Task: estimate the r2SCAN+rVV10 result for an inhibitor layer of hexafluoroacetylacetone (enol) (bound by Hhfac + OH* → C5HO2F6* + H2O) on amorphous SiO2 film surface with an areal OH density of 4.1/nm² (surface cell area 1.45 nm²) (remark: this method missed its lab check on layers' densities and losses; one patch of a glass that a learned potential made; the full layer is unfavourable at 200 °C and 100 Pa; the slab has a lower form; this layer may not form).
Answer: saturation coverage (until sites run out or further molecules gain over 0.5 eV less than the first) 2.8 molecules per nm²

Task: estimate the ωB97M-V//r2SCAN+rVV10 result for an inhibitor layer of butylamine (bound by BuNH2 → C4H11N*) on non-crystalline Si3N4 with 4.3 surface NH2 and 4.3 surface NH per square nanometer (surface cell area 1.16 nm²) (remark: r2SCAN+rVV10 missed its lab check on layers' densities and losses; another form might fill its gaps; one patch of a glass that a learned potential made; sensitive to the site; the slab has a lower form).
Answer: saturation coverage (until sites run out or further molecules gain over 0.5 eV less than the first) 1.7 molecules per nm²

Q: What does RPBE//r2SCAN+rVV10 give for an inhibitor layer of benzenethiol (bound by PhSH → C6H5* + S* + ½ H2) on bare molybdenum(110) (surface cell area 1.54 nm²) (remark: r2SCAN+rVV10 missed its lab check on layers' densities and losses; the first product reacted further; this form may be reached only by further steps)?
A: The saturation coverage (until sites run out or further molecules gain over 2.0 eV less than the first) is 2.0 molecules per nm².

Task: estimate the HSE06-D3(BJ)//r2SCAN+rVV10 result for an inhibitor layer of butanal (bound by butanal → C4H8O*) on amorphous Al2O3 film surface with an areal OH density of 7.2/nm² (surface cell area 1.11 nm²) (remark: r2SCAN+rVV10 missed its lab check on layers' densities and losses; one patch of a glass that a learned potential made; the slab has a lower form; this layer may not form).
Answer: saturation coverage (until sites run out or further molecules gain over 0.5 eV less than the first) 4.5 molecules per nm²

Task: estimate the optB88-vdW//r2SCAN+rVV10 result for an inhibitor layer of bis(dimethylamino)dimethylsilane (bound by SiMe2(NMe2)2 → SiC6H17N2* + ½ H2) on bare copper(111) (surface cell area 1.48 nm²) (remark: r2SCAN+rVV10 missed its lab check on layers' densities and losses; the full layer is unfavourable at 200 °C and 100 Pa; this layer may not form).
Answer: saturation coverage (until sites run out or further molecules gain over 0.5 eV less than the first) 2.7 molecules per nm²

Q: What does optB88-vdW//r2SCAN+rVV10 give for an inhibitor layer of hexafluoroacetylacetone (enol) (bound by Hhfac → C5HO2F6* + ½ H2) on bare tungsten(110) (surface cell area 1.48 nm²) (remark: r2SCAN+rVV10 missed its lab check on layers' densities and losses)?
A: The saturation coverage (until sites run out or further molecules gain over 2.0 eV less than the first) is 2.7 molecules per nm².

Q: What does ωB97M-V//r2SCAN+rVV10 give for an inhibitor layer of pentanenitrile (bound by BuCN + H* → C5H10N*) on amorphous HfO2 film surface with an areal OH density of 6.7/nm² (surface cell area 1.19 nm²) (remark: r2SCAN+rVV10 missed its lab check on layers' densities and losses; one patch of a glass that a learned potential made; this layer may not form)?
A: The saturation coverage (until sites run out or further molecules gain over 0.5 eV less than the first) is 3.3 molecules per nm².